Relaxed structures from a DFT study of the step O-HfCl3* + H2O2 → O-HfCl2(OOH)* + HCl (earlier: HfCl4 binds at O-H and loses Cl as HCl) on α-cristobalite SiO2(101) with 4.9 single silanols per nm²

They can include metastable forms, forms that only their symmetry keeps from distorting, and reference structures, such as a clean host or a free molecule. Many lattices were held, and may come from another functional. Learned potentials proposed many of the starting structures, and made any amorphous part.

A slab (2 Cl, 16 H, 1 Hf, 66 O and 32 Si atoms), relaxed in r2SCAN+rVV10 with the first 40 atoms held:
117
Lattice="12.8567 0 0 -2.0524 12.6918 0 0 0 21" pbc="T T F"
H 7.08 2.814 4.75
H 3.353 5.987 4.75
H -0.375 9.16 4.75
H 8.755 12.333 4.75
H 1.73 0.184 5.224
H 10.859 3.357 5.224
H 7.132 6.53 5.224
H 3.405 9.703 5.224
O 5.86 1.102 6.082
Si 6.589 2.542 6.105
O 2.133 4.275 6.082
Si 2.862 5.715 6.105
O 11.262 7.448 6.082
Si -0.866 8.888 6.105
O 7.535 10.621 6.082
Si 8.264 12.061 6.105
O 9.266 0.518 6.524
O 5.539 3.691 6.524
O 1.812 6.864 6.524
O 10.942 10.037 6.524
Si 2.254 0.294 6.593
O 0 2.816 6.648
Si 11.383 3.467 6.593
O 9.129 5.989 6.648
Si 7.656 6.64 6.593
O 5.402 9.162 6.648
Si 3.929 9.813 6.593
O 1.675 12.335 6.648
O 2.383 1.84 7.04
O 11.512 5.013 7.04
O 7.785 8.186 7.04
O 4.058 11.358 7.04
Si 5.232 0.017 7.095
Si 1.505 3.19 7.095
Si 10.634 6.363 7.095
Si 6.907 9.536 7.095
O 7.806 2.577 7.164
O 4.078 5.75 7.164
O 0.351 8.923 7.164
O 9.48 12.096 7.164
Si 9.106 1.718 7.608
O 10.409 2.673 7.618
Si 5.378 4.896 7.608
O 6.684 5.846 7.616
Si 1.646 8.063 7.597
O 2.953 9.017 7.619
Si 10.782 11.238 7.602
O -0.773 12.196 7.615
O 5.232 0.649 8.585
O 1.531 3.834 8.571
O 10.643 7.001 8.577
O 6.976 10.169 8.574
O 8.91 1.147 9.113
O 5.18 4.366 9.123
O 1.408 7.465 9.078
O 10.603 10.66 9.098
O 5.519 8.462 9.933
Si 4.573 0.404 10.036
O 0.066 2.16 9.971
Si 0.854 3.576 10.007
O 9.244 5.313 10.019
Si 9.998 6.749 10.032
Si 6.311 9.873 10.006
O 1.723 11.686 10.011
O -0.167 4.78 10.343
O 5.268 11.076 10.315
O 3.596 1.622 10.426
O 8.97 7.944 10.384
Si 1.916 7.655 10.599
Si 11.077 10.874 10.634
Si 9.397 1.334 10.651
Si 5.662 4.565 10.66
O 3.395 7.031 10.771
O 10.874 0.736 10.879
O 7.131 3.941 10.87
O -0.318 10.234 10.888
O 2.058 9.222 10.972
O -1.641 12.442 10.998
O 5.765 0.363 11.14
Si 12.423 1.12 11.118
O 9.475 2.889 11.066
O 2.01 3.59 11.134
O 5.769 6.12 11.102
O 11.177 6.785 11.138
Si 4.91 7.488 11.082
Si 1.231 10.603 11.12
Si 8.676 4.293 11.154
O 7.427 9.888 11.169
Si 5.043 12.206 11.439
Si 3.345 2.778 11.545
Si -0.384 5.894 11.503
Si 8.786 9.072 11.545
O 8.361 0.493 11.59
O 4.617 3.773 11.604
O 0.904 6.876 11.589
O 10.01 10.125 11.577
O 5.063 8.35 12.456
O -0.215 1.813 12.577
O 8.844 4.979 12.618
O 1.576 11.216 12.579
H 5.052 10.424 12.796
O 4.702 11.338 12.835
O -0.732 5.17 12.916
H 0.668 1.725 12.963
O 2.989 2.153 12.995
H 9.744 5.048 12.965
O 8.689 8.408 13.011
H -0.386 4.281 13.061
H 8.31 7.528 13.088
H 4.396 8.348 13.165
H 3.715 1.824 13.551
Hf 2.76 11.35 14.097
O 3.338 9.396 14.265
Cl 5.544 0.922 14.468
O 4.177 10.067 15.287
Cl 1.258 11.263 15.902
H 3.75 9.776 16.111

A slab (2 Cl, 16 H, 1 Hf, 66 O and 32 Si atoms), relaxed in rev-vdW-DF2 with the first 40 atoms held:
117
Lattice="12.8567 0 0 -2.0524 12.6918 0 0 0 21" pbc="T T F"
H 7.08 2.814 4.75
H 3.353 5.987 4.75
H -0.375 9.16 4.75
H 8.755 12.333 4.75
H 1.73 0.184 5.224
H 10.859 3.357 5.224
H 7.132 6.53 5.224
H 3.405 9.703 5.224
O 5.86 1.102 6.082
Si 6.589 2.542 6.105
O 2.133 4.275 6.082
Si 2.862 5.715 6.105
O 11.262 7.448 6.082
Si -0.866 8.888 6.105
O 7.535 10.621 6.082
Si 8.264 12.061 6.105
O 9.266 0.518 6.524
O 5.539 3.691 6.524
O 1.812 6.864 6.524
O 10.942 10.037 6.524
Si 2.254 0.294 6.593
O 0 2.816 6.648
Si 11.383 3.467 6.593
O 9.129 5.989 6.648
Si 7.656 6.64 6.593
O 5.402 9.162 6.648
Si 3.929 9.813 6.593
O 1.675 12.335 6.648
O 2.383 1.84 7.04
O 11.512 5.013 7.04
O 7.785 8.186 7.04
O 4.058 11.358 7.04
Si 5.232 0.017 7.095
Si 1.505 3.19 7.095
Si 10.634 6.363 7.095
Si 6.907 9.536 7.095
O 7.806 2.577 7.164
O 4.078 5.75 7.164
O 0.351 8.923 7.164
O 9.48 12.096 7.164
Si 9.107 1.713 7.63
O 10.418 2.674 7.649
Si 5.379 4.891 7.63
O 6.693 5.847 7.647
Si 1.647 8.058 7.619
Si 10.782 11.234 7.624
O -0.764 12.195 7.647
O 2.962 9.017 7.651
O 5.234 0.656 8.599
O 1.537 3.842 8.583
O 10.648 7.013 8.587
O 6.981 10.177 8.587
O 8.899 1.133 9.144
O 1.39 7.446 9.105
O 10.578 10.645 9.126
O 5.169 4.352 9.155
O 0.075 2.134 9.987
Si 0.846 3.573 10.024
O 9.243 5.292 10.026
Si 9.988 6.748 10.046
O 5.516 8.447 9.952
Si 6.303 9.876 10.025
O 1.723 11.664 10.032
Si 4.563 0.403 10.057
O 5.238 11.08 10.323
O 3.56 1.619 10.443
O -0.205 4.771 10.351
O 8.934 7.938 10.395
Si 1.92 7.624 10.635
Si 9.407 1.311 10.691
Si 5.669 4.546 10.702
Si 11.078 10.843 10.669
O 3.402 6.97 10.793
O 10.888 0.683 10.911
O 7.141 3.893 10.905
O -0.315 10.166 10.896
O 2.095 9.197 11.02
O 9.52 2.874 11.118
Si 4.915 7.472 11.121
O -1.599 12.417 11.052
O 5.751 0.383 11.187
Si 12.441 1.096 11.159
O 1.997 3.617 11.174
Si 8.692 4.277 11.189
O 5.805 6.108 11.158
O 11.163 6.805 11.175
O 7.411 9.907 11.213
Si 1.234 10.575 11.152
Si -0.407 5.878 11.537
Si 5.025 12.197 11.481
O 8.363 0.479 11.648
Si 3.326 2.772 11.587
O 0.904 6.848 11.645
Si 8.764 9.053 11.588
O 10.007 10.104 11.636
O 4.62 3.757 11.665
O 5.042 8.361 12.495
O -0.204 1.811 12.624
O 1.551 11.197 12.627
O 8.863 4.991 12.656
H 5.013 10.367 12.802
O -0.785 5.132 12.949
O 4.677 11.3 12.872
H 0.69 1.723 13.014
O 2.948 2.133 13.042
H 9.776 5.02 13.01
H -0.445 4.226 13.079
H 8.388 7.421 13.091
O 8.642 8.36 13.053
H 4.376 8.332 13.223
H 3.679 1.793 13.604
Hf 2.728 11.308 14.163
O 3.314 9.342 14.338
Cl 5.508 0.887 14.539
O 4.15 10.016 15.377
Cl 1.198 11.222 15.952
H 3.708 9.721 16.206

A slab (2 Cl, 16 H, 1 Hf, 66 O and 32 Si atoms), relaxed in PBEsol with the first 40 atoms held:
117
Lattice="12.8567 0 0 -2.0524 12.6918 0 0 0 21" pbc="T T F"
H 7.08 2.814 4.75
H 3.353 5.987 4.75
H -0.375 9.16 4.75
H 8.755 12.333 4.75
H 1.73 0.184 5.224
H 10.859 3.357 5.224
H 7.132 6.53 5.224
H 3.405 9.703 5.224
O 5.86 1.102 6.082
Si 6.589 2.542 6.105
O 2.133 4.275 6.082
Si 2.862 5.715 6.105
O 11.262 7.448 6.082
Si -0.866 8.888 6.105
O 7.535 10.621 6.082
Si 8.264 12.061 6.105
O 9.266 0.518 6.524
O 5.539 3.691 6.524
O 1.812 6.864 6.524
O 10.942 10.037 6.524
Si 2.254 0.294 6.593
O 0 2.816 6.648
Si 11.383 3.467 6.593
O 9.129 5.989 6.648
Si 7.656 6.64 6.593
O 5.402 9.162 6.648
Si 3.929 9.813 6.593
O 1.675 12.335 6.648
O 2.383 1.84 7.04
O 11.512 5.013 7.04
O 7.785 8.186 7.04
O 4.058 11.358 7.04
Si 5.232 0.017 7.095
Si 1.505 3.19 7.095
Si 10.634 6.363 7.095
Si 6.907 9.536 7.095
O 7.806 2.577 7.164
O 4.078 5.75 7.164
O 0.351 8.923 7.164
O 9.48 12.096 7.164
Si 9.108 1.716 7.626
O 10.417 2.673 7.637
Si 5.382 4.896 7.628
O 6.693 5.848 7.634
Si 1.647 8.06 7.613
O 2.959 9.017 7.639
Si 10.783 11.237 7.619
O -0.765 12.195 7.635
O 5.223 0.631 8.604
O 1.54 3.829 8.583
O 10.654 7.003 8.584
O 6.981 10.163 8.588
O 8.913 1.16 9.148
O 1.39 7.46 9.1
O 10.59 10.677 9.13
O 5.194 4.4 9.167
O 5.48 8.468 9.946
O 0.066 2.135 9.981
Si 0.846 3.563 10.019
O 9.224 5.302 10.011
Si 9.986 6.743 10.035
Si 6.3 9.872 10.024
Si 4.564 0.403 10.069
O 1.693 11.688 10.079
O -0.199 4.765 10.331
O 5.261 11.094 10.316
O 3.594 1.644 10.443
O 8.949 7.944 10.37
Si 1.883 7.642 10.637
Si 9.38 1.346 10.704
Si 5.645 4.613 10.725
Si 11.045 10.875 10.684
O 3.367 7.016 10.819
O -0.35 10.219 10.95
O 10.863 0.755 10.966
O 7.116 3.991 10.985
O 2.03 9.21 11.027
O 9.453 2.903 11.14
Si 4.871 7.533 11.138
O -1.658 12.44 11.088
O 5.755 0.374 11.185
Si 12.423 1.139 11.179
O 1.988 3.604 11.17
Si 8.68 4.33 11.21
O 5.748 6.167 11.202
O 11.153 6.785 11.166
O 7.401 9.877 11.213
Si 1.202 10.597 11.19
Si -0.418 5.86 11.518
Si 5.029 12.193 11.479
O 8.348 0.492 11.648
Si 3.331 2.787 11.582
O 0.876 6.844 11.633
Si 8.758 9.035 11.574
O 9.974 10.113 11.625
O 4.594 3.803 11.66
O 4.989 8.471 12.475
O -0.178 1.885 12.619
O 8.942 5.068 12.649
H 4.965 10.319 12.723
O 1.55 11.181 12.671
O -0.807 5.094 12.914
H 9.882 5.07 12.942
O 4.68 11.275 12.852
H 0.738 1.819 12.966
O 2.956 2.148 13.032
H -0.5 4.167 13.001
H 8.557 7.339 13.025
O 8.634 8.312 13.019
H 4.35 8.456 13.241
H 3.686 1.767 13.576
Hf 2.78 11.291 14.151
O 3.363 9.329 14.326
Cl 5.482 0.882 14.499
O 4.182 9.988 15.354
Cl 1.363 11.156 16.021
H 3.688 9.757 16.176

A slab (2 Cl, 16 H, 1 Hf, 66 O and 32 Si atoms), relaxed in HSE06-D3(BJ) with the first 40 atoms held:
117
Lattice="12.8567 0 0 -2.0524 12.6918 0 0 0 21" pbc="T T F"
H 7.08 2.814 4.75
H 3.353 5.987 4.75
H -0.375 9.16 4.75
H 8.755 12.333 4.75
H 1.73 0.184 5.224
H 10.859 3.357 5.224
H 7.132 6.53 5.224
H 3.405 9.703 5.224
O 5.86 1.102 6.082
Si 6.589 2.542 6.105
O 2.133 4.275 6.082
Si 2.862 5.715 6.105
O 11.262 7.448 6.082
Si -0.866 8.888 6.105
O 7.535 10.621 6.082
Si 8.264 12.061 6.105
O 9.266 0.518 6.524
O 5.539 3.691 6.524
O 1.812 6.864 6.524
O 10.942 10.037 6.524
Si 2.254 0.294 6.593
O 0 2.816 6.648
Si 11.383 3.467 6.593
O 9.129 5.989 6.648
Si 7.656 6.64 6.593
O 5.402 9.162 6.648
Si 3.929 9.813 6.593
O 1.675 12.335 6.648
O 2.383 1.84 7.04
O 11.512 5.013 7.04
O 7.785 8.186 7.04
O 4.058 11.358 7.04
Si 5.232 0.017 7.095
Si 1.505 3.19 7.095
Si 10.634 6.363 7.095
Si 6.907 9.536 7.095
O 7.806 2.577 7.164
O 4.078 5.75 7.164
O 0.351 8.923 7.164
O 9.48 12.096 7.164
Si 9.103 1.719 7.602
O 10.406 2.67 7.608
Si 5.376 4.896 7.601
O 6.68 5.844 7.605
Si 1.646 8.064 7.592
O 2.949 9.017 7.608
Si 10.78 11.24 7.598
O -0.776 12.193 7.605
O 5.239 0.646 8.581
O 1.529 3.816 8.573
O 10.641 6.993 8.576
O 6.971 10.15 8.578
O 8.9 1.153 9.103
O 5.173 4.359 9.106
O 1.421 7.466 9.07
O 10.598 10.671 9.093
Si 4.593 0.381 10.03
O 0.096 2.137 9.99
Si 0.879 3.55 10.016
O 9.277 5.291 10.02
Si 10.021 6.727 10.036
O 5.543 8.446 9.962
Si 6.334 9.851 10.017
O 1.758 11.661 9.986
O 5.299 11.051 10.343
O 3.61 1.577 10.447
O -0.138 4.744 10.372
O 8.989 7.903 10.419
Si 9.391 1.332 10.634
Si 5.666 4.544 10.635
Si 1.926 7.654 10.588
Si 11.079 10.869 10.623
O 10.869 0.738 10.834
O 7.141 3.937 10.813
O 3.405 7.047 10.76
O -0.307 10.255 10.849
O 2.046 9.214 10.971
O -1.67 12.426 11.021
O 5.788 0.337 11.123
Si 12.408 1.107 11.118
O 9.467 2.878 11.064
O 2.049 3.561 11.121
Si 8.675 4.28 11.137
O 5.757 6.09 11.086
O 11.213 6.762 11.119
Si 4.921 7.465 11.092
Si 1.239 10.601 11.096
O 7.464 9.864 11.161
Si 5.061 12.193 11.442
Si 3.373 2.747 11.547
Si -0.354 5.879 11.505
O 8.371 0.488 11.579
O 4.65 3.729 11.583
O 0.928 6.862 11.574
Si 8.812 9.049 11.554
O 10.043 10.086 11.566
O 5.086 8.275 12.488
O 1.578 11.221 12.55
O -0.272 1.792 12.584
O 8.809 4.959 12.605
O -0.693 5.183 12.93
H 5.091 10.463 12.855
O 4.709 11.357 12.851
H 0.579 1.662 13.014
O 3.027 2.148 13.006
H 9.693 5.017 12.98
O 8.706 8.422 13.034
H -0.371 4.29 13.076
H 8.293 7.563 13.131
H 4.392 8.313 13.164
H 3.75 1.837 13.568
Hf 2.72 11.328 14.087
O 3.321 9.39 14.244
Cl 5.5 0.88 14.537
O 4.087 10.025 15.303
Cl 1.152 11.199 15.825
H 3.642 9.713 16.105
